Simulation summary

According to PBEsol, TiHf2NbO8 (P2) (+0.75% uniaxial strain along [010]) has a unit-cell edge length a of 5.531 Å, a b-axis lattice constant of 5.600 Å, a c of 5.734 Å, a D_calc of 6.651 g/cc, a mean nearest-neighbour (NN) spacing of 1.995 Å and a shortest O nearest-neighbour distance of 1.965 Å.
According to PBEsol, Pd4Ni3 (R-3m) has a unit-cell edge length a of 2.666 Å, a c of 44.33 Å, a D_calc of 10.99 g/cc, a mean nearest-neighbour (NN) spacing of 2.529 Å, a shortest Ni nearest-neighbour distance of 2.406 Å and a longest Ni–neighbour distance in the first coordination sphere of 2.666 Å.
At the PBE level, Hf1 O8 Si1 Ti2 (C2/m) (-2% biaxial strain in the (001) plane) shows a unit-cell edge length a of 8.879 Å, a b-axis lattice constant of 5.866 Å, a c of 4.719 Å, a D_calc of 5.815 g/cc, a mean nearest-neighbour (NN) spacing of 1.870 Å and a shortest Si nearest-neighbour distance of 1.774 Å.
According to PBE, a 2D sheet of Mo1 Se1 Te1 has a unit-cell edge length a of 3.431 Å, a mean nearest-neighbour (NN) spacing of 2.611 Å and a vertical height h between the lowest and highest atoms of 3.478 Å.